## gaseous C2H5Cl, name: chloroethane
ωB97M-V//ωB97X-D3(BJ) results
change in the cation's energy on relaxing from the neutral's geometry: -0.14 eV

## hydrolytic scission of the Si–N linkage of Si(NHSiH3)2F-NHSiH3, a molecular model of silicon nitride, facilitated by 1,2-diaminoethane in aqueous medium, 3 additional explicit water molecules, 1 M etchant, associative mechanism
ωB97M-V/SMD//B3LYP-D4 results
remark: this method missed its lab check; the change with temperature is unreliable; ωB97M-V's Si-N barriers are far below those from measured etch rates
Gibbs energy barrier at 80 °C (largest rise from the reactants or any minimum reached first): 54.1 kJ/mol
log10 of the Eyring rate per bond in s⁻¹ (80 °C, 1 mol/L of etchant): 4.9

## Al7 B1 N8 (Cm, monoclinic), hafnium atom occupying a boron lattice site (Hf(B)), alloy with an ordered atomic arrangement
DD-RSH-CAM results
remark: spin-orbit coupling matters here, and is left out; less sure for a partly filled d or f shell; a lower state may be missing; a charge may not be stable; this method missed its lab check
transition level above valence band (+1/0): 5.12 eV
transition level below conduction band (+1/0): 0.80 eV

## CH3C(C)NH on Rh(111)
optB88-vdW//rev-vdW-DF2 results
remark: the same calculation in rev-vdW-DF2 missed its lab check
formation energy (against CH4(g), NH3(g) and H2(g)): 2.70 eV

## Si dangling bond (backed by two Ge and one O) with added NH2 near the interface of HfO2/SiO2 on Si0.75Ge0.25(001) strained to Si, in Si0.75Ge0.25, 0.4 Å from interface 4 (lower (001) face of Si0.75Ge0.25, against SiO2)
hybrid DFT (HSE06) results
remark: one site in one model; shallow levels aren't counted; a lower structure may be missing
stable charge across the gap of Si0.75Ge0.25: 0.00 e

## OH-terminated amorphous HfO2 (6.7 OH nm⁻²), reaction Ru(tmm)(CO)3 → Ru(tmm)(CO)2* + CO (Ru(tmm)(CO)3 = tricarbonyl(trimethylenemethane)ruthenium) at a full inhibitor layer of acetylacetone (enol) (bound by Hacac + OH* → C5H7O2* + H2O; 3.3 per nm²), lateral cell area: 1.19 nm²
r2SCAN+rVV10 results
remark: not checked against measurements; from a constrained structure, not a true saddle; one patch of a glass that a learned potential made
transition-state energy (relative to the separated reactants): 3.61 eV
activation barrier (from the adsorbed state): 4.15 eV
shift of the transition-state energy by the inhibitor (inhibited less uninhibited surface, each at its best site): 2.90 eV

## dangling bond on a silicon atom with two nitrogen and one oxygen nearest neighbors, in the vicinity of the Si4O5N2/Si(001) interface, 1.9 Å into the amorphous Si4O5N2 from interface 1, total charge 0, reaction: Si• + H2O → Si-OH + H
HISS results
remark: one path at one site in one model; an end point may not be fully relaxed; not checked against measurements
energy of the final state relative to the neutral dangling bond alone and H2O in the gas: -0.42 eV

## O2* on ScSi(010) (Sc/Si termination, cell with c < a < b)
detailed balance with unit sticking on RPBE//rev-vdW-DF2 results
remark: the same calculation in rev-vdW-DF2 missed its lab check on binding energies; the program warned about an electronic state
log10 of the desorption rate constant in s⁻¹ (200 °C): -19.8
log10 of the desorption rate constant in s⁻¹ (300 °C): -13.5
log10 of the desorption rate constant in s⁻¹ (400 °C): -9.1